DFT results

Within the mean of r²SCAN and BEEF-vdW, chemisorbed oxygen on Pd(111) is found to have an E$_{ads}$(O) at 1/4 ML of -1.40 eV, an incremental adsorption energy of O from 1/4 to 1/2 ML coverage of -0.63 eV, a differential adsorption energy of oxygen on going from 1/2 to 1 monolayer of 0.65 eV, a surface-normal vibrational wavenumber of O at 1/4 ML of 450 cm⁻¹ and an energy to exchange the top two layers with adsorbed oxygen of 0.00 eV atom⁻¹.
Within r²SCAN (our DFT code, four layers), oxygen adsorbed on a single atomic layer of aluminum over osmium on palladium (111) is found to have a differential adsorption energy of oxygen on going from 1/2 to 1 monolayer of -5.39 eV.
a-Ti$_{0.50}$(Si,Ge)0.50/Si$_{0.5}$Ge$_{0.5}$ interface model 3 with B_Ge in plane 3 (site 3, first shell of 2 Ge and 2 Si) was studied in HSE06 with spin–orbit coupling, where its segregation energy E$_{seg}$ from the bulk equals -0.41 eV and its ΔΦ$_{Bn}$ equals 0.439 eV.
oxygen on Al(111) at -4.8% strain was studied in r²SCAN (our DFT code, four layers), where its differential adsorption energy of oxygen on going from 1/2 to 1 monolayer equals -4.79 eV.
Sb for Si in plane 2 (site 1, with 4 Si as neighbours) at a contact of amorphous Pt0.50Si0.50 on Si, sample 1 was studied in r2SCAN meta-GGA, where its dopant-induced volume change ΔV equals 7.95 Å³, its E$_{res}$ after dopant removal equals 0.00087 eV and its absolute residual ΔV after dopant removal equals 0.027 Å³.
Within r²SCAN (VASP, on a learned potential's structure, grain ang: 14, mesh ang: 32, relaxed ang: 10), the Ru (11$\bar{2}$1) GB + S interstitial (site #1) is found to have a segregation energy per defect of -0.86 eV and an interfacial energy of the grain boundary of 0.36 J m⁻².
Within HSE06 (VASP, on relaxed structures, arrangements: 3, force limit: 0.04), Sb hopping along Si²⁺-Si³⁺-O at a Si(001)/SiO2 interface, model B (entry 6: Si-Si 2.32 Å, Si-O-Si 137°) is found to have a migration barrier E$_{m}$ of 0 eV.
Within r2SCAN meta-GGA, a (21$\bar{3}$0) grain boundary in ruthenium with oxygen replacing the host atom at the more open site is found to have an excess volume per unit grain boundary area of 0.863 angstrom and an area-specific resistance (ASR) of 0.697 fΩ m².